hydroxylated (0001)-oriented α-Al$_2$O$_3$ slab with 5.1 singly coordinated and 5.1 bridging OH groups per nm²
functional: r2SCAN ΔSCF on r2SCAN+rVV10 geometries
remark: its calibration, in a metal, may not carry over
bulk-like Al 2p3/2 binding energy at about 6 Å depth (vacuum-level reference, calibrated using one measured line): 79.81 eV